compound	case	method	remark	stable charge across the gap of GaN [e]
Al_Ga point defect near the interface of a coherent Al0.25Ga0.75N epilayer on GaN(0001)	1.0 Å into the GaN from interface 1, the Ga face, (0001), of GaN against Al0.25Ga0.75N, at a site bonded to 4 N	DFT-HSE06	one site in one model; shallow levels aren't counted	0.00
Si substituting for Ga near the interface of Al2O3 on GaN(0001)	0.9 Å into the GaN from interface 1, the Ga face, (0001), of GaN against Al2O3	DFT-HSE06	one site in one model; shallow levels aren't counted	1